Q: What does DFT (r2SCAN) give for the random-alloy phase of Sc2.5Mn2.5Ge3 (space group P63/mcm, hexagonal)?
A: The average sphere-integrated spin moment magnitude per Sc atom is 0.08 μB, the average sphere-integrated spin moment magnitude per Mn atom is 3.84 μB and the average sphere-integrated spin moment magnitude per Ge atom is 0.07 μB.